With PBEsol, we obtain for InAl2 (I4/mmm) (at 4 GPa) (remark: without LO-TO splitting) a top zone-centre optical mode of 295 cm-1.
With rigid-ion Morse (force field), we obtain for O6Sc2SrTi (#155) (remark: without LO-TO splitting) a top zone-centre optical mode of 839 cm-1.
Calculations on AlIn5P6 (#8) with MACE-MPA-0 (machine-learned potential) (remark: without LO-TO splitting) yield a top zone-centre optical mode of 388 cm-1.
With PBEsol, we obtain for rhombohedral AgBiSe2 (R-3m) (remark: without LO-TO splitting) a top zone-centre optical mode of 155 cm-1.
With PET-OMat-S (machine-learned potential), we obtain for Co3Fe5Pd2 (#123) (remark: without LO-TO splitting) a top zone-centre optical mode of 263 cm-1.
Calculations on HfO6SnSr2 (#87) with SevenNet-0 (machine-learned potential) (remark: without LO-TO splitting) yield a top zone-centre optical mode of 751 cm-1.
With MACE-MPA-0 (machine-learned potential), we obtain for Au2Mg (#139) (remark: without LO-TO splitting) a top zone-centre optical mode of 213 cm-1.
With PET-OMat-S (machine-learned potential), we obtain for ordered Ru3Ge0.5Si0.5 (#123) (remark: without LO-TO splitting) a top zone-centre optical mode of 271 cm-1.
With SevenNet-l3i5+D3(BJ) (machine-learned potential), we obtain for GaInS3 (#161) ((0001) in-plane biaxial strain of -3%) (remark: without LO-TO splitting) a top zone-centre optical mode of 362 cm-1.
Calculations on ordered In0.5Ga0.5BN2 (#111) with SevenNet-l3i5+D3(BJ) (machine-learned potential) (remark: without LO-TO splitting) yield a top zone-centre optical mode of 849 cm-1.
Calculations on HfSiSe (P4/nmm) (+2% biaxial strain in the (001) plane) with PBE+D3(BJ)-ATM+SOC (remark: without LO-TO splitting) yield a top zone-centre optical mode of 335 cm-1.
Calculations on HgMg2Pt (#194) with PET-OMAD-S (machine-learned potential) (remark: without LO-TO splitting) yield a top zone-centre optical mode of 330 cm-1.
With PBEsol, we obtain for chalcopyrite AlCuTe2 (remark: without LO-TO splitting) a top zone-centre optical mode of 323 cm-1.
With revPBE, we obtain for B2 AuCd (Pm-3m) (+2.4% biaxial strain in the (001) plane) (remark: without LO-TO splitting) a top zone-centre optical mode of 119 cm-1.
With LDA, we obtain for CdCl2-type Cl2Ni (#166) ((0001) in-plane biaxial strain of -1%) (remark: without LO-TO splitting) a top zone-centre optical mode of 285 cm-1.
With PET-OMat-S (machine-learned potential), we obtain for Cd4P3Rb (#166) (in the KCd4P3 lattice) (remark: without LO-TO splitting) a top zone-centre optical mode of 273 cm-1.
Calculations on hcp Cu with vdW-DF-cx (remark: without LO-TO splitting) yield a top zone-centre optical mode of 281 cm-1.
With GFN1-xTB (tight binding), we obtain for Co3PdSi4 (#146) (remark: without LO-TO splitting) a top zone-centre optical mode of 380 cm-1.
With PET-OMAD-S+D3(BJ) (machine-learned potential), we obtain for PbCdI4 (P3m1) (+2.4% biaxial strain in the (0001) plane) (remark: without LO-TO splitting) a top zone-centre optical mode of 133 cm-1.
Calculations on HfMoN2 (#174) with PET-OMat-S (machine-learned potential) (remark: without LO-TO splitting) yield a top zone-centre optical mode of 672 cm-1.
Calculations on GeNiPtSi (#31) with PET-OMat-S (machine-learned potential) (remark: without LO-TO splitting) yield a top zone-centre optical mode of 349 cm-1.
With SevenNet-0 (machine-learned potential), we obtain for TaTiW2 (#123) (remark: without LO-TO splitting) a top zone-centre optical mode of 201 cm-1.
Calculations on ordered Mg0.25Cd0.375Hg0.375Se (#16) with PET-OMAD-S+D3(BJ) (machine-learned potential) (remark: without LO-TO splitting) yield a top zone-centre optical mode of 301 cm-1.
Calculations on YCuTe2 (P3m1) (+1.2% biaxial strain in the (10-10) plane) with PET-MAD-S 1.6+D3(BJ) (machine-learned potential) (remark: without LO-TO splitting) yield a top zone-centre optical mode of 190 cm-1.